Calculated properties

Compound & Case & Functional & Remark & ¹⁷O quadrupole coupling C_Q (eQV_zz/h) [MHz] & EFG tensor asymmetry \\
\hline
low-density a-InGaZnO$_{4}$ model with ρ = 5.24 g·cm⁻³ & O atom (bonded to 2 In and 1 Ga at 1.84 to 2.25 Å), pristine structure from quench run 2 & r2SCAN & such values missed their lab check; a learned potential made the glass & 3.97 & 0.20 \\